Calculated properties

Calculations on Zn2GeSiP4 in I-4 with SevenNet-0 (machine-learned potential) yield a B_0 of 71 GPa.

With HSE06, we obtain for calcium palladium silver antimonide (Ca2Pd4AgSb3) in P-4m2, #115 (remark: doubtful: it includes the strain energy of another functional's geometry) an enthalpy of formation of -0.80 eV per atom.